DFT results

MgNi₂AsO₆ in R3, rhombohedral, Te_As defect, site fraction 1/4 by PBEsol => substitution energy 1.27 eV